DFT results

K2Mg2TeO6 (C2/m) by HSE06 hybrid DFT -> computed band gap 5.0 eV
Cu$_2$Ni$_3$S$_4$ (P$\bar{1}$, No. 2) by r2SCAN+rVV10 -> computed band gap 0.0 eV
MgBe$_3$O$_4$ (P1, No. 1) by HSE06 hybrid DFT -> computed band gap 6.5 eV
Co$_3$ZnGa$_3$ (P2$_1$/m, No. 11) by r2SCAN meta-GGA -> computed band gap 0.0 eV
Bi$_2$Mg$_8$Te$_5$ (I$\bar{4}$m2, No. 119) by HSE06 hybrid DFT -> computed band gap 1.5 eV
Ge$_2$N (I$\bar{4}$, No. 82) by r2SCAN meta-GGA -> computed band gap 0.0 eV
Rb$_3$Y$_2$(AsO$_4$)$_3$ (C2, No. 5), spin-paired calculation by r2SCAN meta-GGA -> computed band gap 4.9 eV
TiN (P63/mmc) by r2SCAN meta-GGA -> computed band gap 0.0 eV [observed: TiN (phase not stated): band gap 0 eV (metallic, no gap)]
MnZn$_2$Ga$_2$P$_4$ (Cm, No. 8) by r2SCAN+rVV10 -> computed band gap 0.8 eV
K2I3Cl (R-3m) by HSE06 hybrid DFT -> computed band gap 2.3 eV
Na2IrSiO6 (P21/c) by HSE06 hybrid DFT -> computed band gap 1.5 eV
chalcopyrite CuGaSe2 (I-42d) by r2SCAN meta-GGA -> computed band gap 0.6 eV [observed: band gap 1.68 eV (bulk)]
WB$_2$O$_5$ (P2$_1$/c, No. 14) by r2SCAN+U -> computed band gap 3.1 eV
Cs$_2$TlSb (Fm$\bar{3}$m, No. 225) by HSE06 hybrid DFT -> computed band gap 0.6 eV
SnGe$_2$ (Imm2, No. 44) by r2SCAN meta-GGA -> computed band gap 0.0 eV
CuAlS2 (P-42m) by r2SCAN meta-GGA -> computed band gap 2.1 eV [observed: CuAlS2 (chalcopyrite, I-42d): band gap 3.5 eV]